DFT results

DyGa3 (R-3m) by DFT-r2SCAN => resistivity ρ at 300 K 32 μΩ-cm